Simulation summary

We ran ωB97M(2) with measured sublimation enthalpies and rev-vdW-DF2's formation energy of the solid on the reaction 2 Ni(dmap)2(g) + 4 SiHCl3(g) → Ni2Si(s) + 4 CH3N(CH3)CH2C(CH3)O(g) + 3 SiCl4(g) + 4 H2(g) (dmap: 1-dimethylamino-2-propoxide) (remark: the same calculation in ωB97M-V missed its lab check) and found that its ΔH_298K for the reaction is 1.61 eV.